Calculated properties

At the ωB97M-V//ωB97X-D3(BJ) level, gaseous RhCl(NH2) (name: amidochlororhodium) (remark: not checked against measurements; a ground state's spin is unsure) shows a vertical ionization energy of 9.02 eV, an adiabatic ionization energy of 8.80 eV, a vertical electron affinity of 1.79 eV and an adiabatic electron affinity of 2.41 eV.
According to scalar-relativistic r2SCAN, the Xe–Tl pair (neutral atoms, isolated) (lowest electronic state identified) has a highest occupied orbital energy (2.6 Å apart) of -2.63 eV, a highest occupied orbital energy (2.8 Å apart) of -2.67 eV, a highest occupied orbital energy (3 Å apart) of -2.72 eV, a highest occupied orbital energy (3.25 Å apart) of -2.77 eV and a highest occupied orbital energy (3.5 Å apart) of -2.81 eV.